First-principles data

* corundum (alumina), Fe interstitial, charge +1, spin 3/2, about Ci symmetry, nucleus: Al with 6 O at 1.83 to 2.03 Å, 2.82 Å from the atom with the most spin, mean of 2 alike: PBEsol on HSE06 geometries ²⁷Al quadrupolar coupling constant 1.81 MHz, Voronoi atomic spin population ρ 0.000 electrons
* aluminum nitride, H interstitial paired with the H interstitial, charge -1, spin 1/2, about C3v symmetry, nucleus: Al with 4 N at 1.87 to 1.90 Å and 1 H at 2.00 Å, 2.0 Å from the atom with the most spin, mean of 3 alike: HSE (remark: this charge is never the stable one) ²⁷Al quadrupolar coupling constant -1.12 MHz, nuclear quadrupole coupling asymmetry η 0.40, Voronoi atomic spin population ρ 0.002 electrons, s contribution to the site's PAW-sphere spin magnetisation -0.001 electrons, integrated p spin density inside the atomic PAW sphere -0.003 electrons, integrated d spin density inside the atomic PAW sphere 0.005 electrons